Calculated properties

- bare TiN(100) surface, reaction MoCl5 → MoCl4* + Cl* at a full inhibitor layer of thiophene (bound by thiophene → C4H3S* + ½ H2; 3.9 per nm²), less one molecule per cell,, 1.78 nm² cell: r2SCAN+rVV10 reacting Mo-Cl distance at the transition state 3.35 Å, reacting Cl-Ti distance at the transition state 2.43 Å